La2PtGe [#38]
functional: phonons alone in PBEsol, at 300 K
mean free path of electrons at 300 K: 4.9 nm